Calculated properties

We ran HSE on In1 Rh2 Ta2 (I4/mmm) and found that its density of states within about 0.2 eV of the Fermi energy is 0.479 states/eV per atom.
We ran HSE on a sheet of Hf2TiS5Se and found that its VBM depth below vacuum is 6.6 eV.
When Al2 Ga2 N1 P3 (Pm) is calculated with HSE, the computed largest eigenvalue gap in the neighborhood of the Fermi level is 1.472 eV and the computed HOMO-LUMO gap is 1.472 eV.
We ran HISS on CaAl2B2O7 (R32) and found that its computed largest eigenvalue gap in the neighborhood of the Fermi level is 7.426 eV and its computed HOMO-LUMO gap is 7.426 eV.
We ran HSE on a (0 1 0) slab of CaWO₄ (calcium wolframate) (P2/c) (11.5 Å thick) and found that its VBM depth below vacuum is 8.3 eV.
We ran SCAN+rVV10 on a neutral Li interstitial in Fe1 Mg2 O6 Ru1 (R3) (40-atom supercell) and found that its total magnetization of the cell is 31 Bohr magnetons and its maximum local spin moment is 4.106 Bohr magnetons.
When a neutral Al vacancy (next to 6 Al and 8 Co) in IrCo4Al5 (Cmmm) (40-atom cell, from the pure elements) is calculated with HSE (remark: doubtful: it includes the strain energy of another functional's geometry), the E_f is 3.3 eV.
When a neutral vacancy on the Mo sublattice (site 3 of 4) in ordered MoS₀.₂₅Se₁.₂₅Te₀.₅ (P3m1) (36-atom supercell) is calculated with r2SCAN+D3(BJ), the mean outward relaxation of the nearest neighbours around the defect is 0.054 Å and the maximum host-atom displacement Δr_max is 0.077 Å.
We ran SevenNet-l3i5 (machine-learned potential) on a neutral vacancy on the Ru sublattice in Fe1 Nb1 Ru2 (Fm3̄m) (32-atom simulation cell, with respect to the elemental phases) and found that its E_f is 1.6 eV.
When a (0 1 0) slab of In1 N1 O1 Zn1 (Pmc2₁) (11.6 Å thick) is calculated with HSE, the computed band-gap energy is 1.1 eV.
When O substituting for N (site 3 of 4) in InGaN2 (Pc) (1 in 16) is calculated with HSE, the substitutional energy is -1.5 eV.
When Br3 Ca3 P1 (Pm3̄m) is calculated with HSE, the longitudinal sound velocity vl (polycrystalline) is 4.777 km s⁻¹, the S-wave velocity of the polycrystalline material is 2.833 km s⁻¹ and the θD^el is 303.7 K.